Simulation summary

SiMe3(NMe2) adsorbed on bare amorphous Al2O3, adsorbed without dissociation, 0.90/nm² | r2SCAN+rVV10 (remark: one small patch, and a learned potential made the glass; at best metastable, as a reacted form is lower in r2SCAN+rVV10) | net QTAIM charge of the adsorbate: 0.01 e | change in vacuum level on adsorption: -1.37 eV
gas-phase proton-transfer reaction Ga(CH$_{3}$O)(CH$_{3}$)$_{2}$ + CH$_{3}$OH → Ga(CH$_{3}$O)$_{2}$(CH$_{3}$) + CH$_{4}$ | transition-state theory with Eckart tunneling on r2SCAN-D4//ωB97X-D3(BJ) (remark: the same calculation in ωB97M-V missed its lab check on rates) | base-10 logarithm of the limiting high-pressure rate constant k$_{∞}$ in cm³ molecule⁻¹ s⁻¹ at 100 °C: -19.0 | base-10 logarithm of the limiting high-pressure rate constant k$_{∞}$ in cm³ molecule⁻¹ s⁻¹ at 200 °C: -18.1 | base-10 logarithm of the limiting high-pressure rate constant k$_{∞}$ in cm³ molecule⁻¹ s⁻¹ at 300 °C: -17.4 | base-10 logarithm of the limiting high-pressure rate constant k$_{∞}$ in cm³ molecule⁻¹ s⁻¹ at 400 °C: -16.9
product complex of the gas-phase protolysis Rh(MeCp)(chd) + HI → Rh(chd)I + MeCpH, singlet; MeCpH: 1-methylcyclopentadiene, chd: 1,3-cyclohexadiene | ωB97X-D3(BJ) | S$_{rel}$ (298 K, 1 bar, separated reactants as zero): -164.1 J/(mol K) | net Hirshfeld charge on the first reactant moiety: 0.27 e
cubic Y$_{2}$O$_{3}$, O self-interstitial next to a Ge atom occupying an Y lattice site, charge 0, spin 1/2, on the Y site with 6 O at a mean 2.28 Å, about C1 symmetry, nucleus: O with 1 Ge at 1.81 Å and 3 Y at 2.33 to 2.44 Å, 4.92 Å from the atom with the most spin | r2SCAN on HSE06 geometries (remark: this charge is never the stable one) | e²qQ/h for ¹⁷O: -4.67 MHz | ∫(ρ↑ − ρ↓) dV over the atom's Voronoi cell: 0.018 electrons
pristine Al(111), ordered monolayer of the amine C18H39N (R-NH2 → RNH2*, R = octadecyl), molecular coverage 4.15 nm⁻², 2 per periodic cell | BEEF-vdW on rev-vdW-DF2 geometries (remark: not checked against measurements) | substrate work function before coating: 4.27 eV
hydroxylated hexagonal La2O3(0001), with 10.0 OH per nm², band of the O-H stretch of hydrogen-bonded OH bonded to three La (one mode per cell) at the reacting site after the step O-H* + O-HfCl3* → (O)2HfCl2* + HCl (earlier: HfCl4 binds at O-H and loses Cl as HCl), 1.2 nm² cell | PBEsol (remark: not checked against measurements; one of several forms of this termination; the product may have lower forms; rough, from few k-points) | IR band intensity per simulation cell (sum over both field directions parallel to the surface): 980 km/mol
amorphous ternary oxide containing gallium and zinc in a mole ratio of 1 to 5, O atom (bonded to 2 Ga and 1 Zn at 1.86 to 2.04 Å), sample 6, generated by quenching, no defect introduced | r2SCAN with semicore states (remark: such values missed their lab check; a learned potential made the glass) | C_Q(¹⁷O): 4.31 MHz
diamond-cubic Ge (Fd-3m), N on Ge's site next to Sn on Ge's site, net spin 1 μB at charge 0 and 0 μB at charge -1 | HSE06 | (0/1-) level relative to the valence band maximum: 0.48 eV | (0/1-) level's depth below the conduction band minimum: 0.31 eV
beryllium- and titanium-codoped wurtzite GaN, with 4.17% and 4.17% of cation sites occupied, respectively, zero pressure, single Ga$_{44}$Be$_{2}$Ti$_{2}$N$_{48}$ SQS realization, lowest switching path found with all atoms free to move independently, 48 f.u. | PBEsol (remark: not checked against measurements) | transition-state energy for polarization switching, relative to the initial polar state: 106.8 meV per formula unit
amorphous InGaZnO4 with 6.9 OH per nm², N atom (in C3H10NOSn; bonded to 2 C and Sn, and to Ga of the surface) of the adsorbed product of the step O-SnMe(NMe2)2* + H2O → O-SnMe(NMe2)(OH)* + HNMe2 (earlier: SnMe(NMe2)3 binds at O-H and loses NMe2 as HNMe2), coverage 0.86 per nm² | r2SCAN+rVV10 (remark: one small patch, and a learned potential made the glass; the surface is metastable, as it has a lower form; the product may have lower forms) | d(N–C): 1.48 Å | d(N–Sn): 2.19 Å | d(N–Ga_surf): 2.00 Å | z − z(top heavy atom of the adsorbate-free surface): 0.5 Å
amorphous In-Ga-Zn oxide (In:Ga:Zn = 5:1:6), Ga atom (bonded to 4 O; 3.85 Å from the defect) at interstitial H (charge -1; as H on metal; nearest metals Zn at 1.6 Å, Zn at 1.7 Å, In at 3.1 Å, In at 3.4 Å and Zn at 3.4 Å) | r2SCAN (remark: not checked against measurements; a learned potential made the glass; usually not the lowest form at this charge; includes a lasting rearrangement of the glass; without the cell's charged background, about 0.2 eV higher per unit of positive charge; with the core hole its sign may differ) | initial-state Ga 1s binding energy relative to the average for gallium in the defect-free film: 0.13 eV | initial-state Ga 1s core-level binding energy shift relative to the same atom in the defect-free structure: -0.09 eV
HCOOH on Ru(0001) with 1.3 cod nm⁻² preadsorbed, 1.59 nm² cell, cod: 1,5-cyclooctadiene | rev-vdW-DF2 (remark: this method missed its lab check on clean surfaces; the clean surface's cell may differ in width) | change in E$_{ads}$ with respect to the pristine surface (positive = less strongly bound): 0.12 eV
V_O near the SiO$_{2}$/4H-SiC interface, polar (0001) and (000-1) faces, 3.5 Å into the amorphous SiO2 from interface 1, the Si face, (0001), of 4H-SiC against SiO2, total charge 0, reaction: Si-Si + a free H atom → Si• + H-Si, or a bridge of H | r2SCAN + harmonic transition-state theory (remark: one path at one site in one model; the products have a lower arrangement; only H's modes are counted; no tunnelling; not checked against measurements) | KIE (k$_{H}$/k$_{D}$) of the reverse reaction at 125 °C: 3.9 | KIE (k$_{H}$/k$_{D}$) of the reverse reaction at 400 °C: 2.2
bare Rh(111) surface, band of the up-and-down vibration of H bonded to three Rh (one mode per cell) at the reacting site before the step C5H5* + H* → CpH (earlier: CpH dissociates at a bond to H), A$_{cell}$ = 1.0 nm² | rev-vdW-DF2 (remark: such values missed their lab check in r2SCAN+rVV10) | harmonic normal-mode frequency: 1104 1/cm
pristine Pt(111), ordered monolayer of the phosphonic acid C8H19O3P (R-PO(OH)2 → RPO3H* + ½ H2, R = octyl), molecular coverage 5 nm⁻², 1 per periodic cell | rev-vdW-DF2 (remark: includes a rearrangement of the surface) | n(gauche) for the tail bonds: 0 per cell | mean count of surface attachment bonds: 2 per molecule | mean O_ads–Pt_surf bond length: 2.17 Å
SiH$_{3}$CH$_{3}$* → SiH$_{2}$CH$_{3}$* + H* on I-precovered, Si-terminated Mo$_{3}$Si(110) (5.9 I/nm²), lateral cell area: 1.35 nm² | rev-vdW-DF2 (remark: this method missed its lab check on clean surfaces' barriers; the layer rearranges into a higher form than its reference, and a lower one may exist; getting through the layer probably has a higher barrier) | intrinsic activation energy of the surface step, from the adsorbed reactant: 0.43 eV | E$_{a}$,rev (from separately adsorbed products): 0.23 eV | E$_{a}$,app (from the gas-phase reactant): 0.21 eV
zincblende ZnSe, Ag atom occupying a Zn lattice site, total magnetization (μB): 1 for q = 0, 0 for q = -1 | HSE06 (remark: from an extrapolated curve; such barriers missed their lab check, and real ones can be far lower) | classical barrier for hole capture at charge state -1 (configuration-coordinate diagram): 0.12 eV
ZrCl4 adsorbed on GaN(10-10), with one F on each top Ga and one H on each top N, coverage 1.01 per nm², intact | ωB97M-V//r2SCAN+rVV10 (remark: not checked against measurements; at best metastable, as a reacted form is lower in r2SCAN+rVV10) | adsorption energy E$_{ads}$ (negative = exothermic): -1.78 eV
SiOₓ glass (x = 1.75, simulated as Si$_{40}$O$_{70}$), reaction Si-O + HCl → Si-Cl + H-O of one molecule with one Si-O bond, one typical 1.62 Å bond, attacked Si coordination: 3 O + 1 Si, leaving O coordination: 2 Si, angle at leaving O: 156° | r2SCAN+rVV10 (remark: the glass is a bond-switching model) | ZPE correction to the energy of the reactant complex (relative to the isolated molecule and pristine glass): 0.08 eV | zero-point energy correction to the reaction energy (relative to the free gas and the empty glass): 0.15 eV
bare (100)-oriented MgO surface, one impact of a neutral 50 eV Ar atom, incident along the normal, aimed at a point 0.1 Å from the middle of the widest gap between the top atoms, on a line that passes 1.40 Å from O at the top and 1.45 Å from Mg at the top, slab at 0 K, depths below the host's highest atom, negative above it | r2SCAN molecular dynamics (remark: the total energy wasn't well conserved; one trajectory, not a mean) | projectile KE after 0.8 fs: 50.05 eV | projectile KE after 5 fs: 50.05 eV | projectile KE after 9.2 fs: 49.80 eV | projectile KE after 13.4 fs: 48.02 eV | projectile KE after 17.8 fs: 40.15 eV | projectile KE after 21.8 fs: 26.45 eV
reaction SiH3N(CH3)2* → N(CH3)2* + SiH3* on Ru/Si-terminated CsCl-type RuSi(110) precovered with 3.1 PF3 per nm², lateral cell area: 0.97 nm² | r2SCAN+rVV10//rev-vdW-DF2 (remark: the same calculation in rev-vdW-DF2 missed its lab check on clean surfaces' barriers; the surface itself rearranges; no saddle was found on the path) | E$_{max}$(proposed path) − E(adsorbed reactant): 0.97 eV | highest energy on the proposed pathway, relative to the vapor-phase reactant: -0.75 eV | coverage-induced shift of the proposed path's energy maximum (vs. clean surface, gas-phase reference): 0.42 eV
Ti$_{5}$Si$_{3}$ (P6$_{3}$/mcm), bound Ar–vacancy pair, with the vacancy on the Si site,, nearest neighbors of Ar: 8 Ti | RPBE on rescaled r2SCAN geometries (remark: not checked against measurements) | ZPE-uncorrected E$_{bind}$(Ar_i–vacancy) with attraction taken as positive: 0.87 eV | vacancy trap binding energy for the argon interstitial (attraction positive, r2SCAN ZPVE included): 0.89 eV
pseudomorphic Si$_{0.5}$Ge$_{0.5}$/Si(001), Si atom (bonded to 3 Si at 2.34 to 2.35 Å and 1 Ge at 2.38 Å; 4.6 Å from the defect's centre; 7.7 Å into the Si0.5Ge0.5 from the other interface) at interstitial H (charge -1; 7.9 Å into the Si0.5Ge0.5 from the interface) in a stack | PBEsol ΔSCF on HSE06 geometries (remark: atoms' shifts narrowly missed their lab check; one small model of the interface; the frozen core made Si's shifts 12% too large in test molecules) | ΔBE (Si 2p, same atom, with defect minus without): -0.17 eV | initial-state part of the defect-induced Si 2p BE shift (same atom, with vs. without the defect): -0.16 eV | screening part of the defect-induced Si 2p core-level shift (same atom, with vs. without the defect): -0.01 eV
bare Co(0001), surface Co atom (bonded to 9 Co, and to C of the adsorbate; 0.2 Å above the adsorbate-free surface's top heavy atom; one of 3 alike) beside intact adsorbed tricarbonyl(1,3-cyclohexadiene)ruthenium, coverage 1.19 per nm² | PBEsol ΔSCF on r2SCAN+rVV10 geometries (remark: its lab check passed, but had no case like this; about the mean of a spin-split line) | Co 2p3/2 CLS relative to the substrate component: -0.09 eV
cubic InP (F$\bar{4}$3m), S atom occupying a P lattice site next to a Cd atom occupying an In lattice site, in the q = 0 charge state | r2SCAN (remark: such values missed their lab check, which had only other elements; one k-point can split like atoms by about 0.3 eV) | initial-state chemical shift of the P 2p binding energy with respect to the defect-free host, averaged over 3 atoms located 3.2 Å from the center of the defect: -0.26 eV | initial-state chemical shift of the In 3d binding energy with respect to the defect-free host, averaged over 3 atoms located 3.3 Å from the center of the defect: 0.38 eV | initial-state chemical shift of the P 2p binding energy with respect to the defect-free host, averaged over 2 atoms located 4.4 Å from the center of the defect: 0.07 eV | initial-state chemical shift of the In 3d binding energy with respect to the defect-free host, averaged over 3 atoms located 5.2 Å from the center of the defect: -0.10 eV | initial-state chemical shift of the P 2p binding energy with respect to the defect-free host, averaged over 3 atoms located 5.3 Å from the center of the defect: 0.09 eV
P-doped Σ7 (321)[$\bar{1}$11] symmetric tilt grain boundary in fcc Cu, one segregated atom for every 0.96 nm² of boundary | r2SCAN (remark: not checked against measurements) | solute segregation energy at the fracture surface, lowest-energy site of both surfaces, relative to a substitutional site in bulk Cu (negative means attraction to the surface): -1.52 eV
hexacoordinate site on the (100) face of ScF$_{3}$, reaction Sc* + 3 F* + SiI4(g) → Sc vacancy + ScF2I(g) + SiFI3(g) at a top Sc atom (originally bonded to 6 F), A = 1.62 nm² per surface cell | HSE06-D3(BJ)//r2SCAN+rVV10 (remark: r2SCAN+rVV10 missed its lab check on which materials etch; includes a rearrangement of the surface; the vacancy's form may be peculiar to r2SCAN+rVV10) | overall reaction energy per atom removed: 4.78 eV
monoclinic HfO2 (P21/c), La on Hf's site next to Sc on Hf's site, charge -1, spin 1/2, about C1 symmetry, nucleus: Hf with 7 O at 2.02 to 2.30 Å, 3.82 Å from the atom with the most spin | HSE06 (remark: this charge is never the stable one; the isotropic part lacks core polarization) | smallest-magnitude principal value of the ¹⁷⁷Hf hyperfine tensor: -1.26 MHz | ¹⁷⁷Hf HFC principal value A$_{ii}$ (second largest in magnitude): -1.42 MHz | hafnium-177 hyperfine interaction tensor eigenvalue farthest from zero: 5.00 MHz
amorphous ternary oxide containing indium and zinc in a mole ratio of 5 to 1, O atom (bonded to 4 In at 2.13 to 2.23 Å) (the higher in coupling of 2 such), sample 3, generated by quenching, no defect introduced | LAK on r2SCAN geometries (remark: such values missed their lab check; a learned potential made the glass) | C_Q(¹⁷O): 2.16 MHz
gaseous Ag(MeCp), name: (methylcyclopentadienyl)silver | G0W0@ωB97X-D3(BJ)//ωB97X-D3(BJ) (remark: not checked against measurements) | IE of occupied level 7, numbered from the top with degenerate levels merged: 12.4 eV | IE of occupied level 8, numbered from the top with degenerate levels merged: 12.5 eV | IE of occupied level 9, numbered from the top with degenerate levels merged: 12.9 eV | IE of occupied level 10, numbered from the top with degenerate levels merged: 13.4 eV | IE of occupied level 11, numbered from the top with degenerate levels merged: 13.8 eV | IE of occupied level 12, numbered from the top with degenerate levels merged: 13.9 eV
ordered Hf$_{0.5}$Zr$_{0.5}$O$_{2}$ (Pc), Ti atom occupying a Hf lattice site next to a F atom occupying an O lattice site, polar orthorhombic phase, Hf and Zr in alternate (001) planes, charge -1, spin 1, on the O site with 2 Hf and 1 Zr at a mean 2.11 Å, about C1 symmetry, nucleus: Zr with 7 O at 2.05 to 2.26 Å, 3.89 Å from the atom with the most spin | PBEsol on HSE06 geometries (remark: hardly checked against measurements for such a metal; the isotropic part lacks core polarization) | ⁹¹Zr anisotropic hyperfine coupling constant b (A∥ = a + 2b): -0.31 MHz
MoS2, recoiling Mo atom, 2H polytype, bonded to 6 S, 150-atom cell at 0 K, at r2SCAN+rVV10's lattice, kicked about 3° off [0001], 48° from pointing at a bonded neighbour, on a line that passes 0.2 Å from the S atom 4.7 Å ahead, one trajectory after a recoil of 15.7 eV | r2SCAN molecular dynamics | recoil atom kinetic energy after 7.09 fs: 13.67 eV | recoil atom kinetic energy after 9.24 fs: 12.45 eV | recoil atom kinetic energy after 13.87 fs: 9.52 eV | recoil atom kinetic energy after 22.34 fs: 5.31 eV | recoil atom kinetic energy after 32.88 fs: 3.03 eV | recoil atom kinetic energy after 44.96 fs: 2.31 eV